## AsNi8 (I4/mmm)
DFT (r2SCAN) results
absorption of a small sphere in water (400 to 700 nm): 16 μm²/μm³
absorption of a small sphere in water (700 to 1350 nm): 3.4 μm²/μm³

## La5BiSb4 (Immm)
r2SCAN+rVV10 results
absorption of a small sphere in water (400 to 700 nm): 11 μm²/μm³
absorption of a small sphere in water (700 to 1350 nm): 4.8 μm²/μm³

## InY2Zr (P4/mmm)
DFT (r2SCAN) results
absorption of a small sphere in water (400 to 700 nm): 15 μm²/μm³
absorption of a small sphere in water (700 to 1350 nm): 6.3 μm²/μm³

## Au4Sc3Si4 (Immm)
DFT (r2SCAN) results
absorption of a small sphere in water (400 to 700 nm): 12 μm²/μm³
absorption of a small sphere in water (700 to 1350 nm): 4.3 μm²/μm³

## AuCu2Sn (Ama2)
DFT (r2SCAN) results
absorption of a small sphere in water (400 to 700 nm): 17 μm²/μm³
absorption of a small sphere in water (700 to 1350 nm): 4.0 μm²/μm³

## Ag3LaSr2 (Cmmm)
DFT (r2SCAN) results
absorption of a small sphere in water (400 to 700 nm): 32 μm²/μm³
absorption of a small sphere in water (700 to 1350 nm): 11 μm²/μm³

## CuTeTl (P-6m2)
r2SCAN+rVV10 results
absorption of a small sphere in water (400 to 700 nm): 5.3 μm²/μm³
absorption of a small sphere in water (700 to 1350 nm): 0.37 μm²/μm³

## B4CrV3 (Pmm2)
DFT (r2SCAN) results
absorption of a small sphere in water (400 to 700 nm): 13 μm²/μm³
absorption of a small sphere in water (700 to 1350 nm): 4.3 μm²/μm³

## MgGa6 (P4/mmm)
DFT (r2SCAN) results
absorption of a small sphere in water (400 to 700 nm): 4.1 μm²/μm³
absorption of a small sphere in water (700 to 1350 nm): 1.7 μm²/μm³

## CaGa6 (P4/mmm)
DFT (r2SCAN) results
absorption of a small sphere in water (400 to 700 nm): 9.5 μm²/μm³
absorption of a small sphere in water (700 to 1350 nm): 3.5 μm²/μm³

## Er5Ni2Te2 (Cmcm)
DFT (r2SCAN) results
absorption of a small sphere in water (400 to 700 nm): 18 μm²/μm³
absorption of a small sphere in water (700 to 1350 nm): 7.5 μm²/μm³

## MnZnGa2 (P4/mmm)
DFT (r2SCAN) results
absorption of a small sphere in water (400 to 700 nm): 9.9 μm²/μm³
absorption of a small sphere in water (700 to 1350 nm): 3.6 μm²/μm³